Ti2RuPt (space group Cmcm) by r²SCAN → absorptive part ε_2 of the interband dielectric function averaged from 800 to 2500 nm 35
Ta3Cr8In (space group P3m1) by r²SCAN (remark: metallic, and in good metals electrons carry most of the heat) → B/G 2.64, speed of sound (longitudinal) 5.77 km s⁻¹, v_t 2.90 km s⁻¹, average acoustic velocity 3.25 km s⁻¹, θ_Debye 404 K, minimum phonon thermal conductivity 1.1 W m⁻¹ K⁻¹
MnCoB (space group Fmmm, orthorhombic) by r²SCAN → bulk resistivity times mean free path along the axis where the product is largest 24.8 ×10⁻¹⁶ Ω m², spin polarization of the current 62 %
Hf3B4 (space group Immm) by r²SCAN → ΔH_f -0.9 eV per atom
SrMgPt2Al2 (space group P-3m1, trigonal) by r²SCAN → ⟨q_Bader⟩(Sr) 1.43 e, ⟨q_Bader⟩(Mg) 1.60 e, ⟨q_Bader⟩(Pt) -3.05 e, ⟨q_Bader⟩(Al) 1.54 e
beta-LuAlB4 by r²SCAN → interband part of Im ε(ω) at a photon energy of 3 eV 10, interband part of Im ε(ω) at a photon energy of 5 eV 10
MgPtGa5 (space group P4/mmm, tetragonal) by r²SCAN → 5d orbital population per Pt atom (occupied states) 8.9, centroid of the occupied Pt 5d PDOS (E_F = 0) -4.48 eV, 4s orbital population per Ga atom (occupied states) 1.2, centroid of the occupied Ga 4s PDOS (E_F = 0) -6.41 eV, 4p orbital population per Ga atom (occupied states) 2.1, centroid of the occupied Ga 4p PDOS (E_F = 0) -4.24 eV
MoPd6Ga (space group P4/mmm) by r²SCAN → ΔH_f -0.3 eV per atom
V6Mn2Al (space group C2/m, monoclinic) by r²SCAN → DOS at the Fermi level 0.90 per eV per atom
Zr6Sb2N (space group C2/m) by r²SCAN → DOS at E_F with SOC 0.54 per eV per atom
Mn2NiPt6 (space group Fmmm) by r²SCAN → G-modulus 87.9 GPa, modulus of elasticity in tension 232 GPa, Poisson's ratio ν 0.32, density 17.1 g/cm^3, bulk modulus 216 GPa, Ranganathan–Ostoja-Starzewski anisotropy index 0.60
ZrAuIn (space group P6_3/mmc, hexagonal) by r²SCAN → theoretical band-gap energy (incl. SOC) 0.00 eV
NiPtAl2 (space group P4/mmm) by r²SCAN → V_zz at the Ni nucleus 1.03 ×10²¹ V/m², EFG asymmetry parameter η at the Ni site 0.00, Ni NQCC (absolute value) 4.02 MHz, highest nuclear quadrupole resonance frequency of nickel 2.01 MHz, V_zz at the Al nucleus 0.45 ×10²¹ V/m², EFG asymmetry parameter η at the Al site 0.86
SrCuSn2Se4 (space group Cmcm, orthorhombic) by r2SCAN+rVV10 → mean atoms-in-molecules (AIM) basin volume for Sr 20.0 Å^3, mean atoms-in-molecules (AIM) basin volume for Cu 14.2 Å^3, mean atoms-in-molecules (AIM) basin volume for Sn 21.2 Å^3, mean atoms-in-molecules (AIM) basin volume for Se 31.1 Å^3
Mg5MnPt6 (space group Immm, orthorhombic) by r²SCAN → Mn-projected spin moment magnitude from a calculation with spin-orbit coupling 4.10 μ_B
Zr3Co2Au3 (space group P-62m) by r²SCAN → ratio of absorption cross-section to particle volume for a small sphere suspended in water at wavelengths of 400 to 700 nm 13 μm²/μm³, ratio of absorption cross-section to particle volume for a small sphere suspended in water at wavelengths of 700 to 1350 nm 4.3 μm²/μm³